Computed values

VAs2 [C2/m] | derived from the RPA on formation and cohesion (on PBEsol's orbitals) | compound E_f per As atom (RPA) -0.70 eV